| compound | system | theory | remark | result |
|---|---|---|---|---|
| an adlayer of N(CH3)3 on Ru(0001) | 1.02 nm² cell | optB88-vdW//rev-vdW-DF2 | - | adsorption energy per adsorbate averaged over the adlayer, 1.0 per square nanometre, negative if bound -1.35 eV; adsorption energy per adsorbate averaged over the adlayer, 2.0 per square nanometre, negative if bound -1.17 eV; adsorption energy per adsorbate averaged over the adlayer, 2.9 per square nanometre, negative if bound -1.02 eV |
| AlCl-covered Rh(211) | slab area 1.07 × 10⁻¹⁴ cm² per cell | optB88-vdW//rev-vdW-DF2 | not checked against measurements | adsorption energy per adsorbate averaged over the adlayer, 13.1 per square nanometre, negative if bound -3.07 eV |
| an adlayer of C6H6 on Mo(321) | 1.11 nm² cell | RPBE//rev-vdW-DF2 | not checked against measurements | adsorption energy per adsorbate averaged over the adlayer, 0.9 per square nanometre, negative if bound -0.96 eV; adsorption energy per adsorbate averaged over the adlayer, 1.8 per square nanometre, negative if bound -0.92 eV; adsorption energy per adsorbate averaged over the adlayer, 2.7 per square nanometre, negative if bound -0.31 eV; adsorption energy per adsorbate averaged over the adlayer, 3.6 per square nanometre, negative if bound 0.37 eV |
| layer of adsorbed NH3 on Si-terminated C49 TiSi2(021) (lattice parameters a < c < b) | slab area 1.36 × 10⁻¹⁴ cm² per cell | optB88-vdW//rev-vdW-DF2 | not checked against measurements; at best metastable in rev-vdW-DF2 | adsorption energy per adsorbate averaged over the adlayer, 5.2 per square nanometre, negative if bound -0.37 eV |
| CO on Si-terminated t-MoSi2(112) | slab area 1.24 × 10⁻¹⁴ cm² per cell | r2SCAN+rVV10//rev-vdW-DF2 | not checked against measurements; the surface itself rearranges; lies above a mixture of thinner and denser layers in rev-vdW-DF2 | adsorption energy per adsorbate averaged over the adlayer, 3.2 per square nanometre, negative if bound -0.67 eV; adsorption energy per adsorbate averaged over the adlayer, 4.8 per square nanometre, negative if bound -0.67 eV |
| adsorption layer of CH3 on the molybdenum/nitrogen-terminated (001) facet of beta-phase Mo2N | slab area 1.08 × 10⁻¹⁴ cm² per cell | optB88-vdW//rev-vdW-DF2 | not checked against measurements | adsorption energy per adsorbate averaged over the adlayer, 0.9 per square nanometre, negative if bound -2.23 eV; adsorption energy per adsorbate averaged over the adlayer, 2.8 per square nanometre, negative if bound -2.28 eV; adsorption energy per adsorbate averaged over the adlayer, 4.6 per square nanometre, negative if bound -2.26 eV; adsorption energy per adsorbate averaged over the adlayer, 5.6 per square nanometre, negative if bound -2.27 eV; adsorption energy per adsorbate averaged over the adlayer, 7.4 per square nanometre, negative if bound -2.26 eV; adsorption energy per adsorbate averaged over the adlayer, 8.3 per square nanometre, negative if bound -2.20 eV |